First-principles data

| crystal | space group | system | method | remark | electron affinity [eV] | lab value |
|---|---|---|---|---|---|---|
| Cd2Zn3S3Se2(11-20) slab | R3m, No. 160 | 4.0 Å thick film | revTPSS | - | 3.34 | - |
| cubic BAs(110) slab | F-43m, No. 216 | 8.4 Å thick film | DFT (LDA) | - | 5.07 | - |
| stishovite (SiO2) | P42/mnm, No. 136 | (101) surface plane, 9.0 Å thick film | rVV10 | - | 3.46 | SiO2 (amorphous): electron affinity = 0.9 eV (300 K, approximate) |
| ordered GeSe0.25S0.75 | - | atomically thin sheet | DFT (r2SCAN) | - | 3.07 | - |
| W4S3O5 | - | neutral S vacancy (site 1 of 2) in a sheet, cell size N_atoms = 36 | DFT-PBE | doubtful | 4.35 | - |
| GaTe | R3m, No. 160 | atomically thin sheet, layer count 1 | optB88-vdW | - | 4.10 | - |
| ScGeSbTe4 | R3m, No. 160 | atomically thin sheet, 2L | RPBE | doubtful | 4.24 | - |
| Hg6Si2O7 | - | Zn dopant on a Hg site (site 2 of 2) in a sheet, 8.33% Zn-doped | DFT-PBEsol | - | 3.84 | - |
| InGa2N3 | Cmc21 | (100) surface, 9.9 Å film | PBEsol+D3(BJ) | - | 4.88 | - |
| Bi3SbTe6 | - | neutral Te vacancy (site 5 of 6) in a sheet, cell size N_atoms = 20 | DFT-PBEsol | doubtful | 4.32 | - |
| ordered InP0.8As0.2(11-20) slab | R3m, No. 160 | 8.5 Å thick film | DFT (r2SCAN) | - | 3.87 | - |
| SnPtS2Se2 | C2/m, No. 12 | atomically thin sheet, layer count 1 | DFT (LDA) | - | 5.01 | - |
| Be2BiI(11-20) slab | P3m1, No. 156 | 4.1 Å thick film | HSE06+D3(BJ) | doubtful: the cells may differ in a second way, such as a distortion that only some of them made, so their differences needn't come from the stated change | 2.75 | - |
| SnSi5(11-20) slab | P3m1, No. 156 | 7.9 Å film with H-terminated surfaces | DFT (r2SCAN) | - | 3.43 | - |
| Mg2ZnO3(001) slab | Immm, No. 71 | 9.1 Å thick film | DFT-PBE | - | 3.05 | - |
| GaAlAsSb(11-20) slab | R3m, No. 160 | 4.2 Å thick film | AM05 | - | 3.47 | - |